formula; system; functional; remark; result
an As vacancy with added H near the interface of Al2O3 on Ga-terminated GaAs(001); 1.7 Å into the GaAs from interface 1, the upper cation-terminated (001) face of GaAs against Al2O3; r2SCAN; "one site in one model; a metastable level in HSE06; includes a wider rearrangement of the stack; its depth differs with its charge; the same calculation in HSE06 missed its lab check"; thermodynamic charge transition level ε(-1/-2) referenced to the GaAs valence band maximum 0.61 eV
AlHBr2 on Al-terminated ZrAl3(110) with the ZrAl₃-type (D0₂₃) structure; -; optB88-vdW//rev-vdW-DF2; the same calculation in rev-vdW-DF2 missed its lab check on binding energies; "harmonic Gibbs free energy of adsorption at 10 Pa and 200 °C -0.96 eV; harmonic Gibbs free energy of adsorption at 10 Pa and 300 °C -0.69 eV; harmonic Gibbs free energy of adsorption at 10 Pa and 400 °C -0.43 eV"
amorphous Si3N4 with 4.3 NH2 and 4.3 NH per nm²; etch step (*N)3Si(NH2) + HF(g) + HF(g) → (*N)3SiF + HF(g) + NH3(g) (HF replacing NH2, with a second HF as the proton's relay), four-coordinate silicon site, initial bond distances to nitrogen 1.73, 1.73, 1.79 and 1.79 Å, 1.16 nm² cell; r2SCAN+rVV10; "a proton is already shared or passed in the adsorbed state; one patch of a glass that a learned potential made; one site of one small amorphous model; the surface is metastable, as it has a lower form"; zero-point correction to the joint adsorption energy of both molecules before they react 0.19 eV
RuAl(110) at a terrace F density of 4.0 per nm²; etch step *RuF3 + *F → RuF4(g) (the Ru is an adatom, and takes F from the terrace), 1.00 nm² slab cell; r2SCAN+rVV10; "not checked against measurements; a structure isn't fully relaxed; r2SCAN+rVV10's magnetism here may be an artefact; the open-shell product is less sure"; ΔE_des of the volatile product from its most stable adsorbed configuration located 5.58 eV